Computed values

formula  space group  case  functional  theoretical minimum direct band gap [eV]
ordered W0.5Mo0.5Te2  No. 164  +2% uniaxial deformation along [0001]  rev-vdW-DF2  0.932
KNa2Cl3  No. 71  -  AM05  5.000